Calculated properties

When a (121) slab of Tb3Cu4Sn2Ge2 (Immm) is calculated with r2SCAN meta-GGA (remark: on (121), C next to Cu and Tb, H to Ge and Tb), the energy of CH4's fragments side by side in r2SCAN is 0.37 eV.
When Zn3BeSe4 (P-43m) is calculated with HSE06 hybrid DFT, the theoretical least direct gap is 3.04 eV and the theoretical band gap with spin-orbit coupling is 2.90 eV.
When the (111) surface of Sc6Pd7Al16 (Fm-3m) is calculated with r2SCAN meta-GGA (remark: on the ScAl side of (111), next to Sc), the barrier to splitting adsorbed CH4 in r2SCAN is 0.83 eV, the barrier to splitting gaseous CH4 in r2SCAN is 0.627 eV and the transition-state energy for splitting CH4 in r2SCAN is 0.63 eV.
We ran r2SCAN+rVV10 on a (102) slab of InSnBi (Pnma) and found that its surface energy is 0.44 J/m2.